First-principles data

r2SCAN meta-GGA predicts that AlCuNiCo in F-43m has a mean density of states in a window of roughly ±0.4 eV centred on EF of 0.816 states/eV per atom. r2SCAN meta-GGA gives Ru_Ir in Ni7Ir in Fm-3m (1-in-4 replacement) a mean density of states in a window of roughly ±0.4 eV centred on EF of 1.174 states/eV per atom, a spin polarization around the Fermi energy of -62.61 % and a largest single-site spin moment (m_max) of 1.346 Bohr magnetons. DFT (PBEsol) gives neutral V_Zn (4-fold site) in Sn4Zn3CuBa2 in P-4m2 (30 atoms per supercell) a mean density of states in a window of roughly ±0.4 eV centred on EF of 0.365 states/eV per atom. r2SCAN meta-GGA gives Hf10Pd5Pt in Cm (far pair) a mean density of states in a window of roughly ±0.4 eV centred on EF of 0.702 states/eV per atom and a defect pairing energy (negative when pairing is favourable) of 0.009 eV. SG4 gives Cs2Cd2AsBi in P4mm a mean density of states in a window of roughly ±0.4 eV centred on EF of 0.111 states/eV per atom. BLYP predicts that Ta2YN4 in Cmcm has a mean density of states in a window of roughly ±0.4 eV centred on EF of 0.166 states/eV per atom. r2SCAN meta-GGA predicts that neutral V_Ag in Sn2AgGeAs4 in I-42m (32 atoms per supercell) has a mean density of states in a window of roughly ±0.4 eV centred on EF of 0.313 states/eV per atom. HSE12s predicts that Cd_Mg in Pd3La2MgAs4 in P-4m2 (1-in-4 replacement) has a mean density of states in a window of roughly ±0.4 eV centred on EF of 0.277 states/eV per atom. DFT (PBEsol) gives Pd substituting for W (12-fold site) in W in Pm-3n (1 in 32) a mean density of states in a window of roughly ±0.4 eV centred on EF of 0.493 states/eV per atom. PBEsol+SOC predicts that Ni_Co in CoTa3 in Pm-3n (1-in-8 replacement) has a mean density of states in a window of roughly ±0.4 eV centred on EF of 0.808 states/eV per atom. HSE06 hybrid DFT gives La4SbSe3 in Pmmm a mean density of states in a window of roughly ±0.4 eV centred on EF of 0.458 states/eV per atom. DFT (PBEsol) gives neutral V_Pd (11-fold site) in AuPd5As in P4/mmm (28 atoms per supercell) a mean density of states in a window of roughly ±0.4 eV centred on EF of 0.550 states/eV per atom. DFT (PBEsol) predicts that RhScAs in P31m has a mean density of states in a window of roughly ±0.4 eV centred on EF of 0.641 states/eV per atom. r2SCAN+rVV10 gives CuFe2Zr2 in C2/c a mean density of states in a window of roughly ±0.4 eV centred on EF of 1.011 states/eV per atom. EV93 gives Ti4O in Pmmm a mean density of states in a window of roughly ±0.4 eV centred on EF of 0.704 states/eV per atom. r2SCAN meta-GGA gives In substituting for Sn in Ca2Pd4SnSi3 in P-4m2 (1 in 4) a mean density of states in a window of roughly ±0.4 eV centred on EF of 0.441 states/eV per atom.